First-principles data

- Al<sub>2</sub>S<sub>3</sub> (aluminum sulfide) (space group I4<sub>1</sub>md): MACE-MPA-0 (machine-learned potential) Voigt–Reuss–Hill shear modulus 17.80 GPa, E<sub>Hill</sub> 45.07 GPa, elastic tensor component C<sub>11</sub> 79.09 GPa, elastic tensor component C<sub>12</sub> 12.41 GPa, elastic tensor component C<sub>13</sub> 13.12 GPa, elastic tensor component C<sub>33</sub> 56.41 GPa
- BaSr<sub>2</sub>O<sub>3</sub> (space group C2/c): rigid-ion Morse (force field) Voigt–Reuss–Hill shear modulus 36.28 GPa, E<sub>Hill</sub> 92.36 GPa, maximum phonon frequency at Γ (simulation cell) 452.9 cm⁻¹, energy difference ΔE with respect to the Immm ordered configuration -0.646 meV per atom, Poisson's ratio from the Hill-averaged bulk and shear moduli 0.273, longitudinal wave speed c<sub>L</sub> in a polycrystal 4.610 km s⁻¹
- U2RhMg8 (space group P4/mmm): PET-OMat-S (machine-learned potential) Voigt–Reuss–Hill shear modulus 24.30 GPa, E<sub>Hill</sub> 61.37 GPa, elastic tensor component C<sub>11</sub> 60.80 GPa, elastic tensor component C<sub>12</sub> 34.67 GPa, elastic tensor component C<sub>13</sub> 33.65 GPa, elastic tensor component C<sub>33</sub> 62.81 GPa
- Co<sub>2</sub>GaGe (space group Fm-3m), with the lattice vectors of Co<sub>2</sub>AlGe: PET-OMat-S (machine-learned potential) Voigt–Reuss–Hill shear modulus 51.47 GPa, E<sub>Hill</sub> 140.8 GPa, elastic tensor component C<sub>11</sub> 227.9 GPa, elastic tensor component C<sub>12</sub> 151.9 GPa, elastic tensor component C<sub>44</sub> 63.07 GPa, Poisson's ratio from the Hill-averaged bulk and shear moduli 0.368
- FePd<sub>6</sub>Pt (space group P4/mmm): PET-OMat-S (machine-learned potential) Voigt–Reuss–Hill shear modulus 58.57 GPa, E<sub>Hill</sub> 154.0 GPa, elastic tensor component C<sub>11</sub> 181.8 GPa, elastic tensor component C<sub>12</sub> 121.8 GPa, elastic tensor component C<sub>13</sub> 113.6 GPa, elastic tensor component C<sub>33</sub> 188.0 GPa
- ordered Mg<sub>0.5</sub>Hg<sub>0.5</sub>S<sub>0.75</sub>Te<sub>0.25</sub> (space group Pmmm): SevenNet-l3i5 (machine-learned potential) Voigt–Reuss–Hill shear modulus 14.87 GPa, E<sub>Hill</sub> 41.31 GPa, Poisson's ratio from the Hill-averaged bulk and shear moduli 0.389, longitudinal wave speed c<sub>L</sub> in a polycrystal 3.623 km s⁻¹, isotropic aggregate V<sub>S</sub> 1.544 km s⁻¹, Debye temperature from elastic constants 184.3 K
- LiMn<sub>3</sub>C (space group Pm-3m): SevenNet-l3i5 (machine-learned potential) Voigt–Reuss–Hill shear modulus 60.28 GPa, E<sub>Hill</sub> 163.0 GPa, elastic tensor component C<sub>11</sub> 283.6 GPa, elastic tensor component C<sub>12</sub> 133.1 GPa, elastic tensor component C<sub>44</sub> 51.95 GPa, Poisson's ratio from the Hill-averaged bulk and shear moduli 0.352
- La<sub>2</sub>NiAlO<sub>6</sub> (space group R-3): MACE-MPA-0 (machine-learned potential) Voigt–Reuss–Hill shear modulus 37.62 GPa, E<sub>Hill</sub> 103.9 GPa, elastic tensor component C<sub>11</sub> 221.8 GPa, elastic tensor component C<sub>12</sub> 108.8 GPa, elastic tensor component C<sub>13</sub> 93.09 GPa, elastic tensor component C<sub>33</sub> 285.2 GPa
- W<sub>2</sub>Co<sub>3</sub>NiSi<sub>6</sub> (space group R3m): MACE-MPA-0 (machine-learned potential) Voigt–Reuss–Hill shear modulus 62.12 GPa, E<sub>Hill</sub> 167.4 GPa, elastic tensor component C<sub>11</sub> 239.3 GPa, elastic tensor component C<sub>12</sub> 145.4 GPa, elastic tensor component C<sub>13</sub> 139.3 GPa, elastic tensor component C<sub>33</sub> 341.5 GPa
- HgBeS<sub>2</sub> (space group R3m): PET-OMAD-S (machine-learned potential) Voigt–Reuss–Hill shear modulus 30.18 GPa, E<sub>Hill</sub> 79.09 GPa, elastic tensor component C<sub>11</sub> 96.89 GPa, elastic tensor component C<sub>12</sub> 43.04 GPa, elastic tensor component C<sub>13</sub> 51.06 GPa, elastic tensor component C<sub>33</sub> 161.0 GPa
- Ta<sub>4</sub>ReWMnV (space group Pmm2): PET-OMat-S (machine-learned potential) Voigt–Reuss–Hill shear modulus 86.35 GPa, E<sub>Hill</sub> 230.1 GPa, Poisson's ratio from the Hill-averaged bulk and shear moduli 0.332, longitudinal wave speed c<sub>L</sub> in a polycrystal 4.700 km s⁻¹, isotropic aggregate V<sub>S</sub> 2.355 km s⁻¹, Debye temperature from elastic constants 312.1 K
- Rb4KNaLi2Te4 (space group I-42m), same cell size and shape as Rb4NaAgLi2Te4: PET-OMat-S (machine-learned potential) Voigt–Reuss–Hill shear modulus 8.24 GPa, E<sub>Hill</sub> 22.07 GPa, elastic tensor component C<sub>11</sub> 39.66 GPa, elastic tensor component C<sub>12</sub> 11.42 GPa, elastic tensor component C<sub>13</sub> 17.58 GPa, elastic tensor component C<sub>33</sub> 32.87 GPa
- FeRh<sub>2</sub>Pt<sub>3</sub> (space group P3m1): MACE-MPA-0 (machine-learned potential) Voigt–Reuss–Hill shear modulus 87.01 GPa, E<sub>Hill</sub> 232.3 GPa, elastic tensor component C<sub>11</sub> 383.5 GPa, elastic tensor component C<sub>12</sub> 175.7 GPa, elastic tensor component C<sub>13</sub> 155.9 GPa, elastic tensor component C<sub>33</sub> 368.4 GPa
- ZnTe (zinc telluride) (space group P6<sub>4</sub>22): Stillinger-Weber (force field) (remark: doubtful: it relaxed to a cell whose proportions differ from the given one's by over 8%) Voigt–Reuss–Hill shear modulus 16.69 GPa, E<sub>Hill</sub> 46.15 GPa, elastic tensor component C<sub>11</sub> 64.67 GPa, elastic tensor component C<sub>12</sub> 49.65 GPa, elastic tensor component C<sub>13</sub> 99.75 GPa, elastic tensor component C<sub>33</sub> 227.8 GPa [experiment: ZnTe (F-43m): shear modulus 23.5 GPa, Young's modulus 61.1 GPa]
- ScInS2 (space group R-3m): PBEsol Voigt–Reuss–Hill shear modulus 31.44 GPa, E<sub>Hill</sub> 79.10 GPa, elastic tensor component C<sub>11</sub> 99.70 GPa, elastic tensor component C<sub>12</sub> 26.48 GPa, elastic tensor component C<sub>13</sub> 31.98 GPa
- Mo<sub>2</sub>Co<sub>3</sub>Al (space group Cmmm): MACE-MPA-0 (machine-learned potential) Voigt–Reuss–Hill shear modulus 73.61 GPa, E<sub>Hill</sub> 199.3 GPa, Poisson's ratio from the Hill-averaged bulk and shear moduli 0.354, longitudinal wave speed c<sub>L</sub> in a polycrystal 6.127 km s⁻¹, isotropic aggregate V<sub>S</sub> 2.913 km s⁻¹, Debye temperature from elastic constants 419.0 K